DFT results

Crystal  Symmetry  System  Method  Remark  Result
Si-I  -  pair made of a substitutional Se dopant and an interstitial O atom, charge +1, spin 1/2, about Cs symmetry, nucleus: Si with 4 Si at 2.35 to 2.36 Å, 5.83 Å from the atom with the most spin, mean of 2 alike  r2SCAN on HSE06 geometries  probably depends on the cell's size  atomic spin population (Voronoi partitioning) 0.008 electrons
monoclinic HfO2  No. 14  interstitial Ag atom, charge 0, spin 1/2, about C1 symmetry, nucleus: Hf with 7 O at 2.03 to 2.30 Å, 4.36 Å from the atom with the most spin  HSE06  this charge is never the stable one  atomic spin population (Voronoi partitioning) 0.015 electrons; N_s↑ − N_s↓ in the atom's PAW sphere 0.001 electrons; net p-electron spin within the atom's projector augmented-wave sphere 0.001 electrons; integrated d spin density inside the atomic PAW sphere 0.015 electrons